Task: estimate the r2SCAN result for Yb2CdO2(SO4) (P-1).
Answer: 5d-projected electron count per Yb site in the occupied bands 1.1, E_F-referenced center of mass of the occupied Yb 5d partial DOS -5.36 eV, 4f-projected electron count per Yb site in the occupied bands 13.5, E_F-referenced center of mass of the occupied Yb 4f partial DOS -1.04 eV, 4d-projected electron count per Cd site in the occupied bands 9.9 and E_F-referenced center of mass of the occupied Cd 4d partial DOS -8.88 eV

Q: What does r²SCAN+U give for tetragonal CuMoSbO₆ (P4₂nm, no. 102)?
A: The principal component of the electric field gradient at the copper site is 20.8 ×10²¹ V/m², the electric field gradient asymmetry η at the copper nucleus is 0.17, the magnitude of C_Q(Cu) is 111 MHz, the highest ν_NQR(Cu) is 55.7 MHz, the principal component of the electric field gradient at the molybdenum site is -5.35 ×10²¹ V/m² and the electric field gradient asymmetry η at the molybdenum nucleus is 0.18.